DFT results

Calculations on orthorhombic CsK₂I₂Br in Cmmm, orthorhombic with HSE06 yield a volume of 49 Å³/atom.

Calculations on tetragonal Ba₂Sr₄Bi₃O₂ in I4/mmm, tetragonal with PBEsol yield a volume of 32 Å³/atom.

With PBEsol, we obtain for D022 niobium trialuminide a volume of 16 Å³/atom.

With PET-OMat-S (machine-learned potential), we obtain for monoclinic CaLa₂Ni₄Ga₂ in C2/m, monoclinic a volume of 20 Å³/atom.